DFT results

Calculations on H at the (10-12)[1-210] symmetric tilt grain boundary in hcp Ru (interstitial, 2.92 solute atoms per nm²) with r²SCAN yield a d_min(H-Ru) of 1.91 Å, a Bader charge on the hydrogen solute of -0.23 e and a grain boundary expansion relative to the clean boundary, measured along the boundary normal of 0.04 Å.
With r²SCAN, we obtain for the V_Ru–H complex in AlRu in #221 (H next to 1 Ru) a shortest H-Ru interatomic distance of 1.65 Å and a distance from H to the nearest ideal Ru lattice site (vacant) of 1.29 Å.
Calculations on the V_Ru–H complex in TiRu in #221 (H next to 1 Ru and 4 Ti) with r²SCAN yield a shortest H-Ru interatomic distance of 1.73 Å, a shortest H-Ti interatomic distance of 2.16 Å and a distance from H to the nearest ideal Ru lattice site (vacant) of 1.35 Å.